Simulation summary

diamond cubic elemental silicon in Fd-3m, complex formed by substitutional Sb and substitutional Au, net charge -1, electron spin 1/2, roughly Cs local symmetry by PBEsol on HSE06 geometries => total net spin on gold atoms 0.15 electrons, total net spin on antimony atoms 0.01 electrons, total net spin on silicon atoms 0.84 electrons